Calculated properties

compound & symmetry & case & method & average screening-induced shift of the oxygen 1s level [eV] \\
\hline
rhombohedral Ba₂BiCdO₆ & R3̄ & element: O & r²SCAN & 0.10 \\